First-principles data

| crystal | space group | method | remark | formation enthalpy [eV per atom] |
|---|---|---|---|---|
| ScGe2GaSe5 | P3m1 | r2SCAN | doubtful: it includes the strain energy of another functional's geometry | -0.73 |
| InGaAsSb | R3m | PBEsol | - | -0.13 |
| Ga2SiTe | I-42d | PET-OMAD-S+D3(BJ) (machine-learned potential) | - | -0.08 |
| ordered Rb0.5K1.5NaP | P3m1 | r²SCAN+SOC | - | -0.39 |
| YZrSb | P4/nmm | optB88-vdW | - | -0.84 |
| TaMo2S5Se | P3m1 | rVV10 | - | -0.96 |
| ordered Sc0.25In0.5Al0.25N | C2/m | RPA@r²SCAN | - | -0.71 |
| YHf2Rh3 | P4/mmm | LDA | - | -0.86 |
| AlInGaBSb4 | Pm | rev-vdW-DF2 | doubtful: it includes the strain energy of another functional's geometry | 0.12 |
| TiMoSe4 | P-6m2 | HSE06 | doubtful: it includes the strain energy of another functional's geometry | -0.93 |
| Ba4Tl3InAs4 | Cm | PBEsol | - | -0.74 |
| AuAgIn | P4/nmm | r²SCAN+SOC | - | -0.11 |
| AuGeSb | P3m1 | PBEsol | - | 0.02 |
| CaIrRuGe2 | I-4m2 | optB86b-vdW | - | -0.59 |
| ordered Sn2Se0.5S2.5 | Pm | MACE-MPA-0 (machine-learned potential) | doubtful: it includes the strain energy of another functional's geometry | -0.33 |
| CsKPt3Se4 | Fmm2 | SevenNet-l3i5 (machine-learned potential) | - | -0.70 |
| V3Rh2Pt | P4/mmm | PBEsol | - | -0.44 |
| WSiC2 | Pmc21 | vdW-DF3-opt2 | - | 0.30 |
| ScRhCuSi | F-43m | OFR2 | - | -0.58 |
| WTiSiGe3 | Amm2 | PET-OMAD-S (machine-learned potential) | - | -0.26 |
| MgBeHg2S4 | I-42m | r²SCAN+SOC | - | -0.82 |
| ScSb2InO6 | R3 | PBEsol | - | -1.92 |
| ordered Cd0.2Hg0.4Zn0.4S | R3m | r²SCAN+D3(BJ) | - | -0.65 |
| Zn2OS | Pmmn | r²SCAN+rVV10 | - | -1.13 |
| Hf2CrN | R-3m | HSE06 | - | -0.73 |
| SrRh2B2N | I4/mmm | TM | - | -0.75 |
| TaTiC2 | Pmmn | PET-OMAD-S (machine-learned potential) | - | -0.88 |
| Ta3TiCN3 | Pm | PET-OMAD-S (machine-learned potential) | - | -1.17 |
| ZrNiCuSi2 | I-4m2 | PBEsol | - | -0.75 |
| Rb2LaBiTe4 | P2/m | r2SCAN | - | -1.24 |
| ordered MgSb0.25As1.75 | P1 | MS2 | - | -0.32 |
| Ba2IrNiO6 | Fm-3m | TPSS | doubtful: it includes the strain energy of another functional's geometry | -1.66 |